DFT results

CoNiBe6 (P4/mmm) by r2SCAN -> volume 8 Å^3/atom
TlInBr2 (Amm2) by HSE06 -> theoretical energy band gap 2.0 eV
CsO3 (P2_1/c) by r2SCAN (remark: the magnetic order is undecided) -> total magnetic moment per atom 0.0 μ_B/atom
O (R-3) by r2SCAN+D4 -> mass per unit volume 2.15 g cm⁻³, formation energy ΔE_cp relative to the most competing phases 623 meV atom⁻¹; vs experiment: O2 (solid): density = 1.33 g/cm³ (55 K, from structural data)
CsSrCl3 (Imma) by HSE06 -> theoretical min. direct gap 6.66 eV
RbAlTe2 (I-4m2) by r2SCAN -> formation energy per atom -0.9 eV atom⁻¹
Fe4MoO8 (P63mc) by r2SCAN+U -> theoretical energy band gap 1.0 eV
CrF6KPd (F-43m) by r2SCAN -> maximum on-site magnetic moment 2.46 Bohr magnetons, saturation magnetic polarisation J_s 0.43 T, energy advantage of parallel spin alignment over the best alternative arrangement 23 meV per magnetic atom
AuBrTe2 (Cmcm) by r2SCAN+D4 -> mass per unit volume 7.57 g cm⁻³, formation energy ΔE_cp relative to the most competing phases 47 meV atom⁻¹
Au2HgSe2 (P4_12_12) by r2SCAN+rVV10 -> mass per unit volume 9.74 g cm⁻³, formation energy ΔE_cp relative to the most competing phases 51 meV atom⁻¹, cohesive energy of the solid 2.84 eV atom⁻¹
LiSrF3 (R-3c) by r2SCAN0 -> theoretical min. direct gap 11.30 eV, mass per unit volume 4.52 g cm⁻³, formation energy ΔE_cp relative to the most competing phases 37 meV atom⁻¹
Ga3Ir2La3Pt (P-62m) by r2SCAN -> volume 21 Å^3/atom
CCdO3 (R32) by an optimally tuned hybrid (PBE-based, with a spin-orbit correction) -> theoretical smallest vertical gap minus fundamental gap at the optimally tuned hybrid level 1.30 eV
KLaNaO5Ta (P4/nmm) by r2SCAN -> mass per unit volume 5.51 g cm⁻³, formation energy ΔE_cp relative to the most competing phases -39 meV atom⁻¹, cohesive energy of the solid 6.11 eV atom⁻¹
CuGa2W4 (I4/mmm) by r2SCAN -> theoretical energy band gap 0.0 eV
B3Fe2HO8 (Fmm2) by r2SCAN+U -> formation energy per atom -2.1 eV atom⁻¹
Ag3PSe4 (Pmn2_1) by r2SCAN -> mass per unit volume 5.71 g cm⁻³, formation energy ΔE_cp relative to the most competing phases 2 meV atom⁻¹, cohesive energy of the solid 2.92 eV atom⁻¹
Cs2FeO5P (Ama2) by r2SCAN+U -> theoretical min. direct gap 3.05 eV
Rb2Sn2S3 (I213) by r2SCAN+rVV10 -> theoretical energy band gap 1.2 eV
CoFe2P (I-4) by r2SCAN -> total magnetic moment per atom 1.5 μ_B/atom
B2MnW (Amm2), double counting: fixed, kelvin: 600 by PBEsol+DMFT at 600 K with a fixed double counting -> proportion of states on the magnetic ions at the poorer edge of the DMFT band gap, defined as 0 if the gap is absent or set by a broad band 0.0 %
FeGaRu2 (P4/mmm) by r2SCAN -> maximum on-site magnetic moment 3.02 Bohr magnetons, energy advantage of parallel spin alignment over the best alternative arrangement -45.9 meV per magnetic atom
CsOS2V (Pbcm) by PBE -> formation energy per atom -1.4 eV atom⁻¹
MoNa2O6Se (P6_3) by r2SCAN+U -> formation energy per atom -1.7 eV atom⁻¹